DFT results

tetragonal Mn3Pt2 intermetallic [P4/mmm, no. 123], uniaxial strain ε = -2% along [100] by PET-OMat-S (machine-learned potential) (remark: not the ground state) → energy relative to the unstrained cell 2.563 meV/atom, uniaxial stress, positive in tension -2.927 GPa
Mg3BN3 [P4/mmm], +1.2% shear strain between [110] and [001] by PET-OMAD-S (machine-learned potential) → energy relative to the unstrained cell 0.191 meV/atom, shear stress 0.468 GPa